InAlPSb [R3m]; PBEsol; atomic volume: 27.2 Å³/atom